Calculations on Zr₂Sn₃S₅Se₅ (No. 156) with DFT (LDA) yield a hole mass (harmonic mean over directions) of 0.670 m_e.
With DFT (LDA), we obtain for CdZn3S2Te2 (P-4m2) (+1.6% biaxial strain in the (001) plane) a hole mass (harmonic mean over directions) of 0.173 m_e, an energy relative to the unstrained cell of 2.393 meV/atom and a mean in-plane stress, positive in tension of 0.963 GPa.
Calculations on ScTaO4 (Cmmm) (on the lattice of AlTaO4) with WC yield a hole mass (harmonic mean over directions) of 1.816 m_e.
Calculations on ZrSi₂O₆ (No. 21) (using the GeSi₂O₆ cell parameters) with DFT-PBE (remark: doubtful) yield a hole mass (harmonic mean over directions) of 2.037 m_e.
Calculations on Y₂SiGeO₇ (No. 8) with GLLB-SC (remark: doubtful) yield a hole mass (harmonic mean over directions) of 3.363 m_e.
Calculations on Mg₂CdZn₂O₅ (No. 160) (under uniaxial strain of +3% in the [0001] direction) with DFT-r2SCAN yield a hole mass (harmonic mean over directions) of 0.900 m_e, an energy relative to the unstrained cell of 6.758 meV/atom and a uniaxial stress, positive in tension of 5.878 GPa.
With DFT-PBE, we obtain for ZnAl₂P₂I₂ (No. 5) (+2% (001) biaxial strain, out-of-plane dimension fixed) a hole mass (harmonic mean over directions) of 0.829 m_e, an energy relative to the unstrained cell of 5.577 meV/atom and a mean in-plane stress, positive in tension of 1.556 GPa.
With DFT-PBEsol, we obtain for CdMnSe₂ (No. 8) (under uniaxial strain of +0.75% in the [001] direction) (remark: doubtful) a hole mass (harmonic mean over directions) of 0.657 m_e.
Calculations on thallium calcium bromide (No. 221) with DFT (LDA) yield a hole mass (harmonic mean over directions) of 1.444 m_e.
Calculations on perovskite RbMnF3 (Pm-3m) (-3% biaxial strain in the (001) plane) with DFT-PBEsol (remark: doubtful) yield a hole mass (harmonic mean over directions) of 2.494 m_e and an energy relative to the unstrained cell of 13.25 meV/atom.
With vdW-DF-C09, we obtain for Sr₂HfTiO₆ (No. 12) (remark: doubtful) a hole mass (harmonic mean over directions) of 1.767 m_e.
Calculations on Ga₂AlP₃ (No. 119) (using the Ga₂AlAs₃ cell parameters) with DFT-PBEsol yield a hole mass (harmonic mean over directions) of 0.197 m_e, a shear modulus (Hill average) of 45.08 GPa, a Young's modulus (Hill average) of 103.5 GPa, an elastic constant C11 of 114.6 GPa and an elastic constant C12 of 6.08 GPa.